PET-OMAD-S (machine-learned potential) run on IrAl2 (P-62m), (10-10) surface, 18.4 Å film finished: surface energy = 1.9 J/m2
DFT-LDA run on intermetallic Au3Ag2(110) surface (I4/mmm, #139), 8.1 Å thick (remark: doubtful) finished: density of states within about 0.2 eV of the Fermi level = 0.277 states/eV per atom